Computed values

Formula, Symmetry, Theory, Result
SrW3, Cmcm, DFT-r2SCAN, density 10.01 g/cm^3; energy relative to competing phases 96 meV/atom; E_coh 6.33 eV per atom; N(E_F) 0.51 per eV per atom
CaCu4O3, "Pmma, orthorhombic", DFT-r2SCAN, density 6.03 g/cm^3; energy relative to competing phases 48 meV/atom; E_coh 4.43 eV per atom; N(E_F) 0.10 per eV per atom
W3MnSi8, "P4/mmm, tetragonal", DFT-r2SCAN, density 8.81 g/cm^3; energy relative to competing phases 49 meV/atom; E_coh 5.62 eV per atom; N(E_F) 0.06 per eV per atom
NbFe2Rh3, "P4/mmm, tetragonal", DFT-r2SCAN, density 10.12 g/cm^3; energy relative to competing phases 66 meV/atom; E_coh 5.67 eV per atom; N(E_F) 0.53 per eV per atom
CoMnO2(BO3), P21/c, r2SCAN+U, density 4.66 g/cm^3; energy relative to competing phases 110 meV/atom
NaFe4N4, "I4/m, tetragonal", DFT-PBEsol, density 5.91 g/cm^3; energy relative to competing phases 65 meV/atom; N(E_F) 0.62 per eV per atom
Mn3TaN4, P-43m, DFT-r2SCAN, density 6.78 g/cm^3; energy relative to competing phases 29 meV/atom; E_coh 5.39 eV per atom; N(E_F) 0.26 per eV per atom
Sr2LaScO5, "P-421m, tetragonal", DFT-r2SCAN, density 5.27 g/cm^3; energy relative to competing phases 48 meV/atom; E_coh 6.26 eV per atom
Au2HfS3, "P-1, triclinic", r2SCAN+rVV10, density 8.61 g/cm^3; energy relative to competing phases 41 meV/atom; E_coh 4.82 eV per atom; N(E_F) 0.10 per eV per atom
Ni7O8, "P-3m1, trigonal", r2SCAN+U, density 6.30 g/cm^3; energy relative to competing phases 51 meV/atom; N(E_F) 0.13 per eV per atom
GaBi (gallium bismuthide), "Pnnm, orthorhombic", r2SCAN+rVV10, density 7.57 g/cm^3; E_coh 2.72 eV per atom; N(E_F) 0.049 per eV per atom
GaMoSbSe5, "C2, monoclinic", r2SCAN+rVV10, density 5.70 g/cm^3; energy relative to competing phases 48 meV/atom; E_coh 3.71 eV per atom